DFT results

[r²SCAN] SrBe(OH)4 in I41/acd: energy above the hull (EAH) = 0.0 meV/atom, cohesive energy per atom = 4.54 eV per atom, crystallographic density Dx = 2.84 g/cm^3
[r²SCAN] NaPdPtO4 in Imma: average volume per atom = 13 A^3/atom
[r²SCAN] BaGeMoO6 in P312: energy above the hull (EAH) = 130 meV/atom, cohesive energy per atom = 5.49 eV per atom, crystallographic density Dx = 5.12 g/cm^3
[r²SCAN] Sr2EuMoO6 in P21/c: electron occupation of the 2p subshell per oxygen atom = 5.0, occupied O 2p band center relative to the Fermi level = -4.38 eV
[r²SCAN] Ti5NbSn2 in I4/mmm: largest local spin moment inside an integration sphere = 0.89 Bohr magnetons
[r²SCAN] Sr2LaGaO5 in Fmmm: electron effective mass along b = 1.4 mₑ, conduction-band effective mass along c = 2.0 mₑ, effective electron mass in the a direction = 7.2 mₑ
[HSE06] LaRhAu2 in I4/mmm: calculated bandgap energy = 0.0 eV
[r²SCAN] Ag2IrO4 in C2/m: average volume per atom = 13 A^3/atom
[r²SCAN] Au5Zn2In in Cmmm: ΔHf = -0.2 eV per atom
[r2SCAN+rVV10] AsSeI in P21/c: second-order elastic constant C11 = 26.9 GPa, second-order elastic constant C12 = 4.0 GPa, second-order elastic constant C13 = 11.8 GPa, second-order elastic constant C22 = 23.3 GPa, second-order elastic constant C23 = 11.9 GPa, second-order elastic constant C33 = 38.7 GPa
[r²SCAN] Mn2FeAl in Pmmm: average QTAIM atomic volume of Mn = 13.9 Å3, average QTAIM atomic volume of Fe = 14.9 Å3, average QTAIM atomic volume of Al = 10.3 Å3
[r²SCAN] Bi4Ge3O12 in I-43d: n-type DOS effective mass = 7.7 mₑ, effective density of states at the conduction band edge at room temperature = 5.4e+20 cm^-3, E_CB2 − E_CB1 = 0.00 eV, effective mass of a hole (m*h) = 3.2 mₑ, hole density-of-states effective mass = 4.1 mₑ, Nv at room temperature = 2.1e+20 cm^-3
[r²SCAN] Sc2ZrMoO8 in Cmmm: ΔHf = -3.2 eV per atom
[r²SCAN] Co2ZnAl in P4/mmm: unscreened intraband plasma energy = 3.00 eV, lowest plasmon energy = 17.75 eV, percentage of solar radiation absorbed by an opaque slab = 44 %, light transmittance τv of a 10 nm layer = 23 %, average interband ε₂ between 800 and 2500 nm = 38
[r²SCAN] CaCu8As4 in I4/m: wavelength of the reflectance dip = 670 nm, reflectance at the dip = 42 %
[r²SCAN] K4BaPu3O12 in Im-3m: n-type DOS effective mass = 10 mₑ, effective density of states at the conduction band edge at room temperature = 8.1e+20 cm^-3, energy offset of the next same-spin conduction band = 0.00 eV, energy of the opposite-spin conduction band minimum above the CBM = 1.08 eV, effective mass of a hole (m*h) = 1.4 mₑ, hole density-of-states effective mass = 1.3 mₑ
[r²SCAN] Sr2MgAu4Al3 in P-4m2: Vzz(Sr) = 1.80 ×10²¹ V/m², Sr quadrupolar asymmetry parameter ηQ = 0.54, magnitude of e²qQ/h at the Sr site = 13.3 MHz, highest Sr NQR frequency = 2.16 MHz, Vzz(Mg) = 1.20 ×10²¹ V/m², Mg quadrupolar asymmetry parameter ηQ = 0.00
[r²SCAN] CsK2ReO4 in I-4: electron effective mass = 4.10 mₑ
[r²SCAN] Y2Ir5Zn5 in Pmmm: Re(ε) at 633 nm = -7.6, ε″(633 nm) = 18
[r²SCAN] Y2Pt4Ga3Al in P-4m2: spectral reflectance R(λ) at 450 nm = 39 %, spectral reflectance R(λ) at 550 nm = 57 %, spectral reflectance R(λ) at 633 nm = 60 %, spectral reflectance R(λ) at 650 nm = 60 %
[r²SCAN] La7AsN5 in Cmcm: ΔHf = -1.5 eV per atom
[r²SCAN] TiMnRuGe in I-4m2: worst-axis ρ0λ = 65.8 ×10⁻¹⁶ Ω m²
[HSE06] Li3Tl3HgBr8 in R-3m: calculated bandgap energy = 2.5 eV
[r²SCAN] La6BiO12 in R-3: electronic density of states at the Fermi level N(EF) = 0.51 per eV per atom
[r2SCAN+rVV10] TlHgIBr2 in P21/m: average volume per atom = 35 A^3/atom
[r²SCAN] Na2B2S5 in Pnma: average QTAIM atomic volume of Na = 10.7 Å3, average QTAIM atomic volume of B = 4.2 Å3, average QTAIM atomic volume of S = 32.8 Å3
[r2SCAN+rVV10] K2ZnSbH in P21/m: electron effective mass = 0.77 mₑ
[r²SCAN] La5Zn2Al in I4/mcm: average QTAIM atomic volume of La = 28.8 Å3, average QTAIM atomic volume of Zn = 28.9 Å3, average QTAIM atomic volume of Al = 36.4 Å3
[r²SCAN] Li4MnH6 in Im-3m: average volume per atom = 9 A^3/atom
[r2SCAN+rVV10] Ag2Te2Se3 in P-1: plasma energy = 3.27 eV, root-mean-square Fermi velocity = 5.48 ×10⁵ m/s, ρ0 × λ = 26.9 ×10⁻¹⁶ Ω m², minimum plasma frequency = 1.68 eV, ħω_p (max) = 4.23 eV, ρ0λ along the best axis = 17.3 ×10⁻¹⁶ Ω m²
[r2SCAN+rVV10] C6H18CoHgN4Sb2Se5 in P-1: Vzz(Co) = -4.92 ×10²¹ V/m², Co quadrupolar asymmetry parameter ηQ = 0.24, magnitude of e²qQ/h at the Co site = 50.0 MHz, highest Co NQR frequency = 10.7 MHz
[r²SCAN] Hf2Ti4Al3C3 in C2/c: average QTAIM atomic volume of Hf = 14.7 Å3, average QTAIM atomic volume of Ti = 9.8 Å3, average QTAIM atomic volume of Al = 22.0 Å3, average QTAIM atomic volume of C = 13.1 Å3